| Formula | Case | Method | Remark | Energy above the wurtzite film [meV per formula unit] |
|---|---|---|---|---|
| layered hexagonal (held flat) Al0.75Sc0.25N with Si on 6.25% of the cation sites and compensating vacancies on 2.08% of the cation sites | clamped to the wurtzite phase's (0001) plane at -1% biaxial strain, one quasi-random Al32Sc12Si3N48 cell | LDA | not checked against measurements | 307.4 |
| Ca-Ti co-doped h-BN-like AlN (16.7% Ca, 16.7% Ti of cation sites), constrained to be planar | film constrained in plane to the (0001) net of the wurtzite phase, equibiaxial strain +1%, alloy modeled by one Al₃₂Ca₈Ti₈N₄₈ SQS | HSE06 on r2SCAN+rVV10 geometries | not checked against measurements | 274.2 |